Calculated properties

Compound, Space group, Theory, Remark, Net moment [μB per atom]
NaLuAg6O8, No. 200, r2SCAN meta-GGA, -, 0.00
Al2CO, No. 33, r2SCAN meta-GGA, -, 0.00
Sc2NiRh, Fm-3m, r2SCAN meta-GGA, -, 0.00
BaBeGeO4, No. 8, r2SCAN meta-GGA, -, 0.00
CsCl-type CsF, No. 221, r2SCAN+rVV10, -, 0.00
CoI2, I-43m, r2SCAN+U, -, 0.00
KF, Fm-3m, r2SCAN0, -, 0.00
LiMn4Ga8, I4/mmm, r2SCAN meta-GGA, the magnetic order is undecided, 0.80
LiCoNbO4, No. 74, r2SCAN+U, -, 0.00
CsGaO2, I-42d, DFT (PBE), -, 0.00
NaCl-type TmN, -, DFT (PBE), 4f moments left out, 0.00
NbSe2Cl2, No. 2, r2SCAN+rVV10, -, 0.00
Ca2MnFeO5, Pnma, r2SCAN+U, -, 0.00
PaSb2, No. 129, r2SCAN meta-GGA, -, 0.00
MnFeCo3, No. 8, r2SCAN meta-GGA, -, 2.37
LiTiNiAl, No. 216, DFT (PBE), -, 0.00